Calculated properties

reduced-density amorphous InGaZnO₄ (ρ = 5.24 g cm⁻³), O atom (bonded to 2 In and 2 Zn; 2.89 Å from the defect) at interstitial H (charge -1; as H on metal; nearest metals Zn at 1.8 Å, In at 1.9 Å, Zn at 2.7 Å, Ga at 2.7 Å and In at 2.8 Å)
functional: DFT (r2SCAN)
remark: such values missed their lab check; a learned potential made the glass; usually not the lowest form at this charge; includes a lasting rearrangement of the glass
¹⁷O quadrupolar coupling constant C_Q: 2.25 MHz
electric-field-gradient (EFG) asymmetry η: 0.51